compound	space group	case	experiment	functional	result
CsTa6Nb12C9O6	P-31m, No. 162	-	-	DFT (r2SCAN)	average surface energy of the equilibrium crystal shape 0.67 J m⁻²; proportion of the equilibrium particle surface occupied by the dominant facet type 77 %; Wulff shape flatness 6.56; particle elongation (Gibbs–Wulff construction) 1; equilibrium morphology sphericity 0.53; formation energy ΔEf for a 5 nm crystallite -1.102 eV atom⁻¹
MoFe6Sb4	I4mm	-	-	DFT (r2SCAN)	average surface energy of the equilibrium crystal shape 0.30 J m⁻²; proportion of the equilibrium particle surface occupied by the dominant facet type 88 %; Wulff shape flatness 1; particle elongation (Gibbs–Wulff construction) 4.07; equilibrium morphology sphericity 0.69; formation energy ΔEf for a 5 nm crystallite 0.280 eV atom⁻¹
LiV3O4	R-3m, No. 166	-	-	DFT (r2SCAN)	average surface energy of the equilibrium crystal shape 1.17 J m⁻²; Wulff shape flatness 1.36; particle elongation (Gibbs–Wulff construction) 1; equilibrium morphology sphericity 0.83; formation energy ΔEf for a 5 nm crystallite -2.270 eV atom⁻¹
zinc blende SiC	-	-	SiC (hexagonal, P63mc): mean surface energy = 3 J/m²	DFT (r2SCAN)	average surface energy of the equilibrium crystal shape 3.26 J m⁻²; proportion of the equilibrium particle surface occupied by the dominant facet type 85 %; Wulff shape flatness 1; particle elongation (Gibbs–Wulff construction) 1; equilibrium morphology sphericity 0.93; formation energy ΔEf for a 5 nm crystallite -0.029 eV atom⁻¹
KZnSiO2(BO3)	P212121, No. 19	-	-	DFT (r2SCAN)	average surface energy of the equilibrium crystal shape 0.55 J m⁻²; proportion of the equilibrium particle surface occupied by the dominant facet type 53 %; Wulff shape flatness 1.42; particle elongation (Gibbs–Wulff construction) 1.2; equilibrium morphology sphericity 0.85; formation energy ΔEf for a 5 nm crystallite -2.372 eV atom⁻¹
Li3Pd2H3	I4/mmm, No. 139	-	-	DFT (r2SCAN)	average surface energy of the equilibrium crystal shape 0.53 J m⁻²; proportion of the equilibrium particle surface occupied by the dominant facet type 44 %; Wulff shape flatness 1.91; particle elongation (Gibbs–Wulff construction) 1; equilibrium morphology sphericity 0.83; formation energy ΔEf for a 5 nm crystallite -0.381 eV atom⁻¹
Mg2TiVRh4	Fd-3m, No. 227	-	-	DFT (PBEsol)	average surface energy of the equilibrium crystal shape 1.95 J m⁻²; Wulff shape flatness 1; particle elongation (Gibbs–Wulff construction) 1; formation energy ΔEf for a 5 nm crystallite -0.341 eV atom⁻¹
Ta3Au	P4/nmm, No. 129	-	-	DFT (r2SCAN)	average surface energy of the equilibrium crystal shape 2.19 J m⁻²; proportion of the equilibrium particle surface occupied by the dominant facet type 27 %; Wulff shape flatness 1.3; particle elongation (Gibbs–Wulff construction) 1; equilibrium morphology sphericity 0.93; formation energy ΔEf for a 5 nm crystallite 0.210 eV atom⁻¹
Na2Ti4O9	P-3c1, No. 165	face: (0 0 1)	-	DFT (r2SCAN)	average surface energy of the equilibrium crystal shape 0.72 J m⁻²; proportion of the equilibrium particle surface occupied by the dominant facet type 42 %; Wulff shape flatness 2.2; particle elongation (Gibbs–Wulff construction) 1; equilibrium morphology sphericity 0.83; formation energy ΔEf for a 5 nm crystallite -3.001 eV atom⁻¹
In2GeTe	P-4m2, No. 115	face: (0 0 1)	-	r2SCAN+rVV10	average surface energy of the equilibrium crystal shape 0.58 J m⁻²; proportion of the equilibrium particle surface occupied by the dominant facet type 57 %; Wulff shape flatness 1.04; particle elongation (Gibbs–Wulff construction) 1; equilibrium morphology sphericity 0.95; formation energy ΔEf for a 5 nm crystallite -0.053 eV atom⁻¹
Na2SiO3	Cmc21, No. 36	-	-	DFT (r2SCAN)	average surface energy of the equilibrium crystal shape 0.77 J m⁻²; proportion of the equilibrium particle surface occupied by the dominant facet type 43 %; Wulff shape flatness 1.78; formation energy ΔEf for a 5 nm crystallite -2.468 eV atom⁻¹
Nb	P42/mnm	-	Nb (Im-3m): mean surface energy = 2.1 J/m² (high temperature, printed temperature unit doubtful)	DFT (r2SCAN)	average surface energy of the equilibrium crystal shape 2.35 J m⁻²; proportion of the equilibrium particle surface occupied by the dominant facet type 17 %; Wulff shape flatness 1; particle elongation (Gibbs–Wulff construction) 1; equilibrium morphology sphericity 0.98; formation energy ΔEf for a 5 nm crystallite 0.410 eV atom⁻¹
KSc3Hf2N6	P-3m1, No. 164	face: (0 1 4)	-	DFT (r2SCAN)	average surface energy of the equilibrium crystal shape 1.13 J m⁻²; proportion of the equilibrium particle surface occupied by the dominant facet type 69 %; Wulff shape flatness 1.7; particle elongation (Gibbs–Wulff construction) 1; equilibrium morphology sphericity 0.81; formation energy ΔEf for a 5 nm crystallite -1.764 eV atom⁻¹
Co12Ni9Te4	P4mm, No. 99	-	-	DFT (r2SCAN)	average surface energy of the equilibrium crystal shape 0.40 J m⁻²; proportion of the equilibrium particle surface occupied by the dominant facet type 82 %; Wulff shape flatness 8.18; particle elongation (Gibbs–Wulff construction) 1; equilibrium morphology sphericity 0.49
TaSiSe	P4/nmm, No. 129	-	-	r2SCAN+rVV10	average surface energy of the equilibrium crystal shape 0.53 J m⁻²; proportion of the equilibrium particle surface occupied by the dominant facet type 72 %; Wulff shape flatness 6.3; particle elongation (Gibbs–Wulff construction) 1; equilibrium morphology sphericity 0.57; formation energy ΔEf for a 5 nm crystallite -0.514 eV atom⁻¹
V5Re4S	Cmcm	-	-	DFT (r2SCAN)	average surface energy of the equilibrium crystal shape 2.18 J m⁻²; proportion of the equilibrium particle surface occupied by the dominant facet type 49 %; Wulff shape flatness 2.11; particle elongation (Gibbs–Wulff construction) 1.05; equilibrium morphology sphericity 0.82; formation energy ΔEf for a 5 nm crystallite -0.223 eV atom⁻¹